We ran PBE0-D3(BJ)//ωB97X-D3(BJ) on the gas-phase protolysis Ni(dmap)2 + N2H4 → Ni(NH2NH)(dmap) + Hdmap (Hdmap: 1-dimethylamino-2-propanol, dmap: 1-dimethylamino-2-propoxide) (remark: the same calculation in ωB97M-V missed its lab check on activation energies; the saddle lies below the separated products; spin-contaminated; part of the path wasn't followed, so the barrier may be higher) and found that its activation enthalpy at 298 K (from separated reactants, singlet path) is 53.6 kJ/mol. When OH on beta-Si₃N₄ (10-10) having 4.5 NH₂/nm² plus 4.5 NH/nm² (molecularly adsorbed at 0.76 per nm²) is calculated with r²SCAN+rVV10 (remark: at best metastable, as a reacted form is lower in r2SCAN+rVV10; a bond of the surface opens), the deformation energy of the surface is 5.05 eV, the deformation energy of the adsorbate is 0.02 eV, the interaction energy of the deformed adsorbate and surface is -6.29 eV, the nonlocal dispersion term of the adsorption energy is -0.08 eV, the zero-point energy change on adsorption is 0.16 eV and the highest harmonic wavenumber of the adsorbate is 3055 cm-1. We ran HISS on Si on Ga's site near the interface of amorphous SiO2 on β-Ga2O3(-201) (β-Ga₂O₃, 2.5 Å from interface 1) (remark: one site in one model; shallow levels aren't counted) and found that its stable charge across the gap of β-Ga2O3 is 1 e. When a Zn atom (bonded to 4 O; 3.88 Å from the defect) at interstitial H (charge -1; as H on metal; nearest metals In at 1.8 Å, Zn at 1.9 Å, Zn at 2.1 Å, In at 2.9 Å and In at 2.9 Å) in indium zinc oxide (amorphous, 1 In per 2 Zn) is calculated with r2SCAN (remark: not checked against measurements; a learned potential made the glass; usually not the lowest form at this charge; without the cell's charged background, about 0.2 eV higher per unit of positive charge; with the core hole its sign may differ), the initial-state Zn 1s binding-energy shift (relative to its element's mean in the defect-free film) is 0.00 eV and the initial-state Zn 1s binding-energy shift (relative to the same atom without the defect) is -0.14 eV. When a C atom (in C5H13O2Si; bonded to 2 H and 2 C) of reacted Si(nPr)(OMe)3 (split into C5H13O2Si (on W) and CH3O (on W)) on adsorbate-free W(110) (adsorption density 0.67 nm⁻²) is calculated with PBEsol ΔSCF on r²SCAN+rVV10 geometries (remark: its lab check passed, but had no case like this; other products may be lower; a charge-transfer final state, so the main line may lie higher), the core-level C 1s binding energy (from the Fermi level, calibrated to one measured line) is 284.99 eV. When gaseous GeO(OH) (name: hydroxooxogermanium) is calculated with binary-encounter-Bethe (BEB) theory on G0W0 levels//ωB97X-D3(BJ) (remark: not checked against measurements), the total electron-impact ionization cross section at 12 eV is 0.128 Å², the total electron-impact ionization cross section at 15 eV is 0.862 Å², the total electron-impact ionization cross section at 20 eV is 2.31 Å², the total electron-impact ionization cross section at 30 eV is 4.39 Å², the total electron-impact ionization cross section at 50 eV is 6.24 Å² and the total electron-impact ionization cross section at 70 eV is 6.75 Å². We ran PBE0-D4//rev-vdW-DF2 on gaseous MoCl5 in the saturated vapor over solid Mo2Cl10 (molecular solid, P21/c, 4 f.u. per primitive cell) (remark: the same calculation in rev-vdW-DF2 missed its lab check on differences between like compounds; melting and decomposition are ignored; the crystal's vibrations may need more k-points; the crystal's electronic state is unsure) and found that its mole fraction (at the temperature where the vapor pressure is 1 Torr) is 1. When the band of the Ge-P stretch of PH2 bonded to Ge (one mode per cell) at the reacting site after the step PH3(g) → PH2* + H* (at two bonded surface atoms (bare Ge and bare Ge)) on otherwise H-covered Si(110) (1.3 nm² cell) is calculated with PBEsol (remark: the product may have lower forms), the mean length of the stretching bonds is 2.342 Å. When MgZnO2 (Pmc21) with Mo on 3.12% of the Zn sites (6.6×10²⁰ cm⁻³) (ordered alloy, periodic array of neutral dopants, at the undoped r2SCAN lattice, second-lowest competing form, site symmetry m) is calculated with r2SCAN (remark: not checked against measurements), the energy relative to the preferred form with site symmetry 1 is 0.27 eV, the mean nearest-neighbor distance of Mo is 2.119 Å, the shortest nearest-neighbor distance of Mo is 2.009 Å, the longest nearest-neighbor distance of Mo is 2.208 Å, the displacement of Mo from the lattice site is 0.29 Å and the magnetic moment per dopant is 3.87 μB. When a Si vacancy with added 3 H near the interface of SiO2 on Si(001) (model 2) (2.7 Å into the Si from interface 1) is calculated with r2SCAN (remark: one site in one model; includes a wider rearrangement of the stack; not checked against measurements), the passivation reaction energy (negative if exothermic) exchanging atoms with H2 molecules (Fermi level at mid-gap of Si) is -1.89 eV. When one-OH-one-H-per-dimer Ge(100)-(2×1) with all OH on the same side of the row, after 3.1 nm⁻² of the OH is displaced by F (1.28 nm² supercell) is calculated with r²SCAN+rVV10, the mean Bader charge before the modification (surface Ge bonded to 1 F of the added atoms) is 0.48 e, the mean Bader charge after the modification (surface Ge bonded to 1 F of the added atoms) is 0.68 e, the mean length of the intact back bonds to Ge before the modification (surface Ge bonded to 1 F of the added atoms) is 2.469 Å and the mean length of the intact back bonds to Ge after the modification (surface Ge bonded to 1 F of the added atoms) is 2.467 Å. We ran r²SCAN ΔSCF on r²SCAN+rVV10 geometries on a surface Rh atom (bonded to 9 Rh, and to O of the adsorbate; level with the adsorbate-free surface's top heavy atom; one of 3 alike) beside the adsorbed product of the step Cu(acac)2 → Cu(acac)* + acac* on adsorbate-free Rh(111) (adsorption density 1.01 nm⁻²) (remark: its lab check passed, but had no case like this; the product may have lower forms) and found that its core-level Rh 3d5/2 binding energy (from the Fermi level, calibrated to one measured line) is 307.05 eV, its core-level Rh 3d5/2 binding-energy shift (relative to the substrate's own line) is -0.17 eV, its initial-state part of the Rh 3d5/2 shift (relative to the substrate's own line) is -0.27 eV and its final-state (screening) part of the Rh 3d5/2 shift (relative to the substrate's own line) is 0.10 eV. When the Si(OH)₃-OSi(NH₂)₃ + OH⁻ reaction in water (Si–O cleavage, silicon oxynitride cluster model) (3 additional explicit H₂O, etchant at 1 mol L⁻¹, associative reaction path) is calculated with ωB97M-V/C-PCM//B3LYP-D4 (remark: this method missed its lab check), the Gibbs energy barrier at 25 °C (largest rise from the reactants or any minimum reached first) is 56.0 kJ/mol and the log10 of the Eyring rate per bond in s⁻¹ (25 °C, 1 mol/L of etchant) is 3.0. When intact adsorbed EtSH on chlorinated rutile TiO2(110), with 2.6 terminal Cl and 2.6 bridging Cl per nm² (adsorption density 0.87 nm⁻²) is calculated with r²SCAN on r²SCAN+rVV10 geometries, the shift of the vacuum level by the adsorbate (relative to the adsorbate-free surface) is -0.56 eV. When the Al(C₂H₅)₃* → Al(C₂H₅)₂* + C₂H₅* step on Al-terminated Al₃Ta(110) already holding 2.9 N(CH₃)₂* per nm² (supercell area of 1.4 nm²) is calculated with rev-vdW-DF2 (remark: the layer rearranges into a higher form than its reference, and a lower one may exist), the Al-C distance in the transition state (breaking bond) is 2.64 Å, the magnitude of the transition state's imaginary frequency (rigid slab) is 91 cm-1, the net Bader charge on the adsorbate in the transition state is -0.68 e and the zero-point correction to the forward barrier is 0.01 eV. We ran optB88-vdW on rev-vdW-DF2 geometries on an ordered monolayer of the alcohol C12H26O (R-OH → RO* + ½ H2, R = dodecyl) on pristine (110) face of RuAl (3.19 molecules per square nanometre, with 2 in the computational cell) (remark: this kind of calculation missed its lab check; r2SCAN+rVV10's magnetism here may be an artefact; such changes were mostly too negative; noisy by about 0.05 eV) and found that its change in work function on coating is -1.64 eV.